DFT results

Task: estimate the r²SCAN ΔSCF result for an O atom (of a hydroxyl; neighbours In at 2.17 Å (which has 5 O), In at 2.25 Å (6 O), In at 2.28 Å (6 O); H at 0.995 Å; 0.99 Å from the defect) at interstitial H (charge -1; as a hydroxyl; nearest metals In at 2.6 Å, In at 2.6 Å, In at 2.7 Å, Zn at 2.9 Å and In at 2.9 Å) in amorphous InZnO_x (In/Zn = 5/1) (remark: a learned potential made the glass; it may ionize in a larger cell; metals trap two of the electrons, and in HSE06 such forms are almost never as stable as charge +1; includes a lasting rearrangement of the glass; without the cell's charged background, about 0.2 eV higher per unit of positive charge).
Answer: O 1s binding energy relative to the average for oxygen in the defect-free film 1.62 eV

Q: What does HSE06 ΔSCF on r²SCAN geometries give for an O atom (of a hydroxyl; neighbours Zn at 1.93 Å (which has 4 O), In at 2.06 Å (5 O); H at 0.972 Å; 0.97 Å from the defect) at interstitial H (charge -1; as a hydroxyl; nearest metals In at 2.5 Å, Zn at 2.7 Å, Zn at 2.7 Å, In at 3.6 Å and Ga at 3.6 Å) in amorphous InGaZnO4 of low density (4.75 g/cm³) (remark: a learned potential made the glass; metals trap two of the electrons, and in HSE06 such forms are almost never as stable as charge +1; without the cell's charged background, about 0.2 eV higher per unit of positive charge)?
A: The O 1s binding energy relative to the average for oxygen in the defect-free film is 1.04 eV.

Task: estimate the HSE06 ΔSCF on r²SCAN+rVV10 geometries result for an O atom (in ClHO2V; bonded to H and V; accepting an H bond from O, donating an H bond to O) of the adsorbed product of the step O-VOCl2* + H2O → O-VOCl(OH)* + HCl (earlier: VOCl3 binds at O-H and loses Cl as HCl) on α-cristobalite SiO2(101) with 4.9 single silanols per nm² (coverage 0.61 per nm²) (remark: not checked against measurements; the product may have lower forms).
Answer: O 1s BE shift (reference: O attached to V in VOCl₃ vapor) -0.76 eV

Q: What does r²SCAN ΔSCF on HSE06 geometries give for an O atom (bonded to 2 Al at 1.73 to 1.74 Å with an angle of 138°; 4.9 Å from the defect's centre; 1.8 Å into the amorphous Al2O3 from the interface) at an O vacancy (charge +2; 2.8 Å into the amorphous In3GaZn2O8 from the interface) in a stack of bilayer of a-Al₂O₃ on top of a-In₃GaZn₂O₈ (remark: atoms' shifts narrowly missed their lab check; one small model of the interface; includes a wider rearrangement of the stack; atoms move off their sites)?
A: The O 1s binding energy shift relative to the average inside the defect-free amorphous Al₂O₃ is -0.45 eV.

Q: What does HSE06 ΔSCF give for an O atom (bonded to 1 Si at 1.63 Å, 1 Hf at 2.09 Å and 1 Zr at 2.33 Å; 3.2 Å from the defect's centre; at the interface) at an O vacancy with added H (charge 0; spin moment 1 μB; 0.7 Å into the orthorhombic Hf0.5Zr0.5O2 from the interface) in a stack of orthorhombic Hf₀.₅Zr₀.₅O₂(100)/amorphous SiO₂ stack (remark: atoms' shifts narrowly missed their lab check; one small model of the interface; the alloy is an ordered stand-in; the mean of any spin-split line)?
A: The O 1s chemical shift relative to the same atom in the absence of the defect is -0.15 eV.

Q: What does HSE06 ΔSCF give for an O atom (bonded to 2 Si at 1.63 to 1.64 Å with an angle of 134°; 4.0 Å from the defect's centre; 2.6 Å into the amorphous SiO2 from the interface) at an O vacancy (charge 0; 5.6 Å into the amorphous SiO2 from the interface) in a stack of Si₀.₅Ge₀.₅(001)/SiO₂ heterostructure with the Si₀.₅Ge₀.₅ epitaxially strained to Si (remark: atoms' shifts narrowly missed their lab check; one small model of the interface; the alloy is an ordered stand-in)?
A: The O 1s chemical shift relative to the same atom in the absence of the defect is 0.05 eV.

Task: estimate the LAK ΔSCF on r²SCAN geometries result for an O atom (neighbours Ga at 1.84 Å (which has 4 O), Ga at 1.89 Å (5 O), Zn at 2.02 Å (5 O)) in amorphous Ga-Zn oxide (Ga:Zn = 5:1) (defect-free, quenched sample 8) (remark: not checked against measurements; a learned potential made the glass).
Answer: O 1s binding energy relative to the average for oxygen in the defect-free film -0.13 eV

Q: What does r²SCAN ΔSCF give for an O atom (neighbours In at 2.10 Å (which has 5 O), In at 2.13 Å (6 O), In at 2.14 Å (5 O); 2.3 Å from the defect) at interstitial H (charge -1; as H on metal; nearest metals Ga at 1.6 Å, In at 2.3 Å, In at 3.0 Å, Ga at 3.4 Å and In at 3.5 Å) in amorphous In-Ga oxide (In:Ga = 3:1) (remark: not checked against measurements; a learned potential made the glass; usually not the lowest form at this charge; includes a lasting rearrangement of the glass; without the cell's charged background, about 0.2 eV higher per unit of positive charge)?
A: The O 1s binding energy relative to the average for oxygen in the defect-free film is -1.00 eV.